Simulation summary

α-cristobalite SiO2(101) with 4.9 single silanols per nm², reaction O-WF5* + H → O-WF4* + HF (ligand's removal by a hydrogen atom; following O-H* + WF6 → O-WF5* + HF; the grafted W is bonded to one O of the surface), 1.63 nm² cell; HSE06-D3(BJ)//r2SCAN+rVV10 with a ωB97M-V cluster correction (remark: not checked against measurements); reaction energy (from the separated reactants to the separated products): -1.53 eV; reaction energy (from the separated reactants to the adsorbed products, before desorption): -1.59 eV; desorption energy of the gaseous product: 0.06 eV
HO2⁻-mediated Ge–H bond oxidation of the SiGe model cluster Ge(SiH3)2F–H in aqueous solution, 1 M etchant, +3 explicit H2O, multi-step oxidation; ωB97M-V/C-PCM//B3LYP-D4 (remark: this method missed its lab check; the change with temperature is unreliable; probably too high, as this functional overestimates saddles with a long O-O bond; ωB97M-V's barriers for Ge and SiGe are far above those from measured etch rates); log10 of the Eyring rate per bond in s⁻¹ (80 °C, 1 mol/L of etchant): -4.2
R3m InGaZnO4 with Ta substituted for 6.25% of the In atoms (7.7×10²⁰ cm⁻³), layered Ga/Zn ordering, periodically repeated neutral impurities, r2SCAN lattice of the pure host crystal, spin-orbit coupling not included; r²SCAN (remark: not checked against measurements); band velocity relative to the undoped band's (corrected for the array's band folding, at the Fermi surface): 0.94; spectral weight kept by the unfolded band (at the Fermi surface): 91 %; share of the band on Ta (at the Fermi surface): 4.6 %; share of the band on the replaced atom before doping (at the Fermi surface): 1.6 %
cluster of 6 Co atoms on adsorbate-free Si(100) in the p(2×2) buckled-dimer reconstruction, lowest-energy non-flat-lying structure; r2SCAN+rVV10 (remark: an atom lies within the surface); shortest Co-Co distance within the cluster: 2.35 Å; shortest distance to a surface Si atom: 2.25 Å; net Bader charge on the cluster: -0.72 e; net Hirshfeld spin moment on the cluster: 7.9 μB; adhesion energy against the free cluster frozen in this shape (positive if bound): 14.71 eV